{"formula": "a Si dangling bond (backed by three Si) with added SH near the interface of HfSiO4 on Si(001)", "case": "0.6 Å into the Si from interface 2, the lower (001) face of Si against HfSiO4", "xc": "HSE06", "remark": "one site in one model; shallow levels aren't counted; a lower structure may be missing; its depth differs with its charge", "stable charge state throughout the Si band gap [e]": 0.00}
{"formula": "SiO2 on Si(001), model 3", "case": "Si dangling bond (backed by three Si, a centre of the Pb family) with As in place of the Si near the interface, 0.9 Å into the Si from interface 1", "xc": "HISS", "remark": "one site in one model; shallow levels aren't counted", "stable charge state throughout the Si band gap [e]": 0.00}
{"formula": "Si_db + O (site back-bonded to three Si) near the interface of a HfO2 film on a Si(001) substrate", "case": "0.7 Å into the Si from interface 2, the lower (001) face of Si against HfO2", "xc": "HISS", "remark": "one site in one model; shallow levels aren't counted; a lower structure may be missing; the passivant also bonds to other atoms", "stable charge state throughout the Si band gap [e]": -1}
{"formula": "Si on Al's site near the interface of Al2O3 on Si(001)", "case": "1.6 Å into the amorphous Al2O3 from interface 2, the lower (001) face of Si against Al2O3, at a site bonded to 4 O", "xc": "r2SCAN", "remark": "one site in one model; shallow levels aren't counted", "stable charge state throughout the Si band gap [e]": 1}